First-principles data

## SnAlFe$_{6}$C$_{2}$ (No. 123), P4/mmm-ordered, unlike-pair fraction 67%
PET-OMat-S (machine-learned potential) results
relative energy vs. Fm$\bar{3}$m ordering: -5.155 meV atom⁻¹

## Bi$_{2}$SnHg (No. 131)
HSE results
remark: doubtful: it includes the strain energy of another functional's geometry
relative energy vs. Fm$\bar{3}$m ordering: -0.699 meV atom⁻¹

## RuPrBa$_{2}$O$_{6}$ (No. 123), P4/mmm-ordered, unlike-pair fraction 67%
MACE-MPA-0 (machine-learned potential) results
relative energy vs. Fm$\bar{3}$m ordering: 99.81 meV atom⁻¹

## BiScBa$_{2}$O$_{6}$ (No. 123), P4/mmm-ordered, unlike-pair fraction 67%
HSE results
remark: doubtful: it includes the strain energy of another functional's geometry
relative energy vs. Fm$\bar{3}$m ordering: 34.04 meV atom⁻¹

## TlAuPd$_{2}$ (No. 131)
DFT-LDA results
remark: doubtful: it includes the strain energy of another functional's geometry
relative energy vs. Fm$\bar{3}$m ordering: 32.40 meV atom⁻¹

## TaNiF$_{6}$ (No. 123), P4/mmm-ordered, unlike-pair fraction 67%
PBEsol+U results
remark: doubtful
relative energy vs. Fm$\bar{3}$m ordering: 158.5 meV atom⁻¹

## Pb2AlTaO6 (P4/mmm), P4/mmm order with 33% unlike pairs
HSE results
relative energy vs. Fm$\bar{3}$m ordering: 7.417 meV atom⁻¹

## FeCrTa2 (P42/mmc)
WC results
remark: doubtful: it includes the strain energy of another functional's geometry
relative energy vs. Fm$\bar{3}$m ordering: 10.52 meV atom⁻¹

## SnCa$_{6}$SiO$_{2}$ (No. 123), P4/mmm-ordered, unlike-pair fraction 67%
GGA-PBEsol results
relative energy vs. Fm$\bar{3}$m ordering: -2.482 meV atom⁻¹

## NbHfF$_{6}$ (No. 123), P4/mmm-ordered, unlike-pair fraction 33%
r²SCAN results
remark: doubtful
relative energy vs. Fm$\bar{3}$m ordering: 16.64 meV atom⁻¹

## ScNaCs$_{2}$Cl$_{6}$ (No. 123), P4/mmm-ordered, unlike-pair fraction 33%
HSE results
relative energy vs. Fm$\bar{3}$m ordering: 94.43 meV atom⁻¹

## HgPbCs$_{2}$Cl$_{6}$ (No. 123), P4/mmm-ordered, unlike-pair fraction 33%
GGA-PBEsol results
relative energy vs. Fm$\bar{3}$m ordering: 7.001 meV atom⁻¹